DFT results

r2SCAN+rVV10 predicts that Cs₂KSb (F4̄3m) has a mass density of 4.10 g/cm3, a ΔE vs. competing phases of 12 meV/atom and a crystal binding energy relative to isolated atoms of 1.89 eV/atom.

r2SCAN+rVV10 predicts that BaMgF4 (Cmc21) has a mass density of 4.64 g/cm3, a ΔE vs. competing phases of 8 meV/atom and a crystal binding energy relative to isolated atoms of 5.33 eV/atom. In experiments on it, the density is 4.539 g/cm³ (orthorhombic, 293 K, X-ray density).

r2SCAN+rVV10 gives Ra₂SrI₆ (P6̄2m) a mass density of 5.80 g/cm3, a ΔE vs. competing phases of -3 meV/atom and a crystal binding energy relative to isolated atoms of 3.58 eV/atom.

r2SCAN+U+rVV10 predicts that BaNi(O₂)₂ (Immm) has a mass density of 4.52 g/cm3 and a ΔE vs. competing phases of 433 meV/atom.

r2SCAN gives AgAuAl₂Se₄ (I4̄) a mass density of 5.74 g/cm3, a ΔE vs. competing phases of 60 meV/atom and a crystal binding energy relative to isolated atoms of 3.60 eV/atom.

r2SCAN+rVV10 gives BaMgSb₂ (I4/mmm) a mass density of 5.25 g/cm3, a crystal binding energy relative to isolated atoms of 3.34 eV/atom and a total DOS at the Fermi energy of 0.161 per eV per atom.

r2SCAN gives ScVNi₆ (P6₃/mmc) a mass density of 8.09 g/cm3, a ΔE vs. competing phases of 13 meV/atom, a crystal binding energy relative to isolated atoms of 4.88 eV/atom and a total DOS at the Fermi energy of 0.37 per eV per atom.

r2SCAN+rVV10 predicts that LiSn₂P₂ (R3̄m) has a mass density of 4.29 g/cm3, a crystal binding energy relative to isolated atoms of 3.34 eV/atom and a total DOS at the Fermi energy of 0.198 per eV per atom.